amorphous InGaZnO4 of low density (5.53 g/cm³), Ga atom (bonded to 4 O at 1.80 to 1.94 Å), defect-free, quenched sample 2 | r2SCAN with semicore states (remark: such values missed their lab check; a learned potential made the glass; the sign means little, as η is near 1) | C_Q(⁷¹Ga) -23.2 MHz